DFT results

Compound, Symmetry, Case, Functional, Result
SrAl₂Si₂, P3̄m1, (0001) plane strained biaxially by -1.5%, PBE, volume 22.3 Å³/atom
HfSn₃O₈, Cmmm, (001) plane strained biaxially by -0.5%, PBE, "energy relative to the unstrained cell 0.684 meV/atom; mean in-plane stress, positive in tension -1.464 GPa"